| Compound | Space group | lab value | Theory | Result |
|---|---|---|---|---|
| SiGe | R-3m | Si0.5Ge0.5 (alloy, amorphous): optical gap 1.45 eV (film, hydrogenated a-Si,Ge:H, about 50 at.% Ge, glow discharge, Tauc plot) | PW91 | calculated bandgap energy 0.43 eV |
| Al2 Rh1 Ti1 | P3m1, No. 156 | - | PET-MAD-S 1.6 (machine-learned potential) | compression modulus 118 GPa |